Si(100)-(2×1) slab fully H-capped at the dimers, one H per dimer atom, etch step (*Ge)2(*SiH)SiF + HF(g) + H2O(g) → (*Ge)(*SiH)SiF2 + *GeH + H2O(g) (HF breaking the Si-Ge back bond, with H2O as the proton's relay; Ge in place of two of the site's Si neighbours), 1.18 nm² surface cell | HSE06-D3(BJ)//r2SCAN+rVV10 (remark: not checked against measurements) | total binding energy of the two co-adsorbed molecules before reaction (negative if bound): -0.78 eV | ΔE_rxn (separated reactants → separated products): -0.53 eV | ΔE from separated reactants to adsorbed products, prior to desorption: -0.84 eV | desorption energy of the product molecule: 0.31 eV
a-HfO2 with 6.7 F/nm², etch step *HfF5 + *O + HF(g) + H2O(g) → *HfF5-F + *O-H + H2O(g) (HF splitting its H-F bond over HfF5 and O, with H2O as the proton's relay), at a site where one Hf atom starts bonded to F at 1.89, F at 2.06, F at 2.09, F at 2.15, F at 2.16, O at 1.96 Å, 1.19 nm² cell | RPBE//r2SCAN+rVV10 (remark: not checked against measurements; one patch of a glass that a learned potential made; one site of one small amorphous model; the surface is metastable, as it has a lower form) | total binding energy of the two co-adsorbed molecules before reaction (negative if bound): -0.98 eV | ΔE_rxn (separated reactants → separated products): -0.18 eV | overall reaction energy at the most favorable site found, separated reactants to separated products: -0.21 eV | ΔE from separated reactants to adsorbed products, prior to desorption: -0.80 eV
β-Si3N4(0001) with 6.0 NH2 and 6.0 NH per nm², etch step (*N)2(*NH)Si(OCH3) + HF(g) + H2O(g) → (*N)2(*NH)SiF + CH3OH(g) + H2O(g) (HF replacing OCH3, with H2O as the proton's relay), 1.50 nm² cell | HSE06-D3(BJ)//r2SCAN+rVV10 with a CCSD(T) cluster correction (remark: not checked against measurements) | total binding energy of the two coadsorbed reactants relative to the free molecules and surface (negative if bound): -1.14 eV | ΔE (separated reactants → separated products): -0.42 eV | reaction energy before product desorption (relative to isolated reactants): -1.26 eV | E_des (both gaseous products together): 0.84 eV
α-cristobalite SiO2(101) with 4.9 single silanols per nm², etch step (*O)3Si(OH) + H2O(g) + H2O(g) → (*O)2Si(OH)2 + *OH + H2O(g) (H2O breaking the Si-O back bond, with a second H2O as the proton's relay), 1.63 nm² cell | RPBE//r2SCAN+rVV10 (remark: not checked against measurements) | total binding energy of the two co-adsorbed molecules before reaction (negative if bound): -0.73 eV | ΔE_rxn (separated reactants → separated products): 1.08 eV | overall reaction energy at the most favorable site found, separated reactants to separated products: 0.31 eV | ΔE from separated reactants to adsorbed products, prior to desorption: 0.93 eV
H-Ge(100) surface (2×1, 1 H on each dimer atom), etch step (*Ge)GeF3 + HF(g) + HF(g) → *GeH + GeF4(g) + HF(g) (HF breaking the last Ge-Ge back bond, with a second HF as the proton's relay; once the site has reacted with 2 HF), 1.28 nm² surface cell | RPBE//r2SCAN+rVV10 (remark: not checked against measurements) | total binding energy of the two coadsorbed reactants relative to the free molecules and surface (negative if bound): -0.21 eV | ΔE_rxn (separated reactants → separated products, best site found): -0.04 eV
2×1-reconstructed Si0.5Ge0.5(100) surface, one H per dimer atom, etch step (*Si)GeF3 + HF(g) + H2O(g) → *SiH + GeF4(g) + H2O(g) (HF breaking the last Ge-Si back bond, with H2O as the proton's relay; once the site has reacted with 2 HF), site with one Ge atom initially bonded to three F (1.72, 1.74, 1.74 Å) and one Si (2.39 Å), 1.22 nm² surface cell | ωB97M-V//r2SCAN+rVV10 (remark: not checked against measurements; one random arrangement of the alloy) | total binding energy of the two co-adsorbed molecules before reaction (negative if bound): -0.80 eV | ΔE_rxn (separated reactants → separated products): 0.28 eV | ΔE from separated reactants to adsorbed products, prior to desorption: 0.33 eV | combined desorption energy of the two gas-phase products: -0.05 eV
fluorinated α-Al2O3(0001), with 15.3 bridging F per nm², etch step *AlF3 + *O + HF(g) + HF(g) → *AlF3-F + *O-H + HF(g) (HF splitting its H-F bond over AlF3 and O, with a second HF as the proton's relay), 1.37 nm² surface cell | HSE06-D3(BJ)//r2SCAN+rVV10 (remark: not checked against measurements) | total binding energy of the two co-adsorbed molecules before reaction (negative if bound): -0.49 eV
amorphous InGaZnO4 with 6.9 OH per nm², etch step *In + *OH + HCl(g) + H2O(g) → *In-Cl + H2O(g) + H2O(g) (HCl turning OH into H2O, with H2O as the proton's relay, with its Cl going to In), 1.16 nm² cell | HSE06-D3(BJ)//r2SCAN+rVV10 (remark: not checked against measurements; one patch of a glass that a learned potential made; the surface is metastable, as it has a lower form) | total binding energy of the two co-adsorbed molecules before reaction (negative if bound): -0.94 eV | ΔE_rxn (separated reactants → separated products): -1.17 eV | ΔE from separated reactants to adsorbed products, prior to desorption: -2.20 eV | combined desorption energy of the two gas-phase products: 1.03 eV